Calculated properties

- Si on C's site near the interface of SiO2 on 4H-SiC(1-100), 1.9 Å into the 4H-SiC from interface 1, at a site bonded to 4 Si: TASK (remark: one site in one model; the same calculation in HSE06 missed its lab check) effective correlation energy U for defect charge q = +1 0.50 eV